- TiAl2Mn5K3O16 (#1): r2SCAN+rVV10 incompressibility 78 GPa
- Mn2TcB (#63): r2SCAN meta-GGA incompressibility 185 GPa